Within DFT (r2SCAN), Ta2CrFe intermetallic (P4/mmm, No. 123) is found to have a lowest optical-branch frequency at the BZ center (negative for an imaginary mode) of 97.87 cm⁻¹. Within rVV10, α-PbO (P4/nmm, No. 129) (-0.8% uniaxial strain parallel to [100]) is found to have a lowest optical-branch frequency at the BZ center (negative for an imaginary mode) of 81.12 cm⁻¹.